Task: estimate the r2SCAN+rVV10 result for LiBaAuSe2 (Cmme).
Answer: splitting of the top two valence bands 0.70 eV

Q: What does r2SCAN+rVV10 give for BiNd2Rb3Se6 (C2/m)?
A: The splitting of the top two valence bands is 0.03 eV.

Q: What does DFT (r2SCAN) give for WSb2O6 (P-1)?
A: The splitting of the top two valence bands is 0.05 eV.

Q: What does DFT (r2SCAN) give for Zn2YLaAs2O2 (P4mm)?
A: The splitting of the top two valence bands is 0.00 eV.

Task: estimate the DFT (r2SCAN) result for Ga3LiRb2F12 (R-3m).
Answer: splitting of the top two valence bands 0.00 eV

Task: estimate the r2SCAN+rVV10 result for PbRb2GeCl6 (P1).
Answer: splitting of the top two valence bands 2.29 eV

Task: estimate the r2SCAN+rVV10 result for CsIn5Br6 (C2/m).
Answer: splitting of the top two valence bands 0.58 eV

Task: estimate the r2SCAN+rVV10 result for GaAgLa2Se5 (Cmc21).
Answer: splitting of the top two valence bands 0.00 eV

Q: What does DFT (r2SCAN) give for BiAgS2 (R-3m)?
A: The splitting of the top two valence bands is 0.59 eV.

Task: estimate the DFT (r2SCAN) result for Cu2La2O2SeS (P4mm).
Answer: splitting of the top two valence bands 0.00 eV

Q: What does r2SCAN+rVV10 give for Tl2BrCl (Fm-3m)?
A: The splitting of the top two valence bands is 1.08 eV.

Task: estimate the r2SCAN+rVV10 result for KPbPmBr6 (P-31c).
Answer: splitting of the top two valence bands 0.00 eV